{"compound": "fluorinated wurtzite ZnO(10-10), with 11.9 F per nm²", "system": "surface Zn atom (bonded to O and 2 F, and to N of the adsorbate; 0.2 Å below the adsorbate-free surface's top heavy atom) beside intact adsorbed SiMe2(NMe2)2, coverage 0.75 per nm²", "method": "r2SCAN on r2SCAN+rVV10 geometries", "remark": "the surface is metastable, as it has a lower form; a bond of the surface opens", "Bader atomic charge q(Zn) in the electronic ground state [e]": 1.36, "Bader charge of Zn with the core hole (hole charge included) [e]": 1.92}